First-principles data

- reaction Ru(PhEt)(chd)* → Ru(chd)* + PhEt* on Ru(10-11), PhEt: ethylbenzene, chd: 1,3-cyclohexadiene: RPBE//rev-vdW-DF2 (remark: the path may rise further; only an estimate, as no saddle converged) activation energy (Ea) relative to the adsorbed reactant state 1.13 eV, ETS − E(gas-phase reactant) 1.08 eV
- surface reaction CCCCC_ads → CCC_ads + C2_ads over Mo(110): optB88-vdW//rev-vdW-DF2 (remark: the same calculation in rev-vdW-DF2 missed its lab check) activation energy (Ea) relative to the adsorbed reactant state 0.55 eV